Calculated properties

Sr4S3O (Pm-3m); PBEsol (remark: doubtful: the cell and its end members may not have kept one structure); alloy formation enthalpy from the Fm-3m parent compounds SrO and SrS 154.9 meV per atom